Calculated properties

According to an independent-particle absorption spectrum (r²SCAN, shifted to HSE06's gap), Al<sub>4</sub>Be<sub>15</sub>O<sub>21</sub> (space group Cm) (gap: HSE06, wavelength: 150, thickness: 500) has a computed height of the onset of absorption above the band gap of 0.01 eV, a refractive index at 150 nm of 1.91 and a birefringence at 150 nm of 0.018.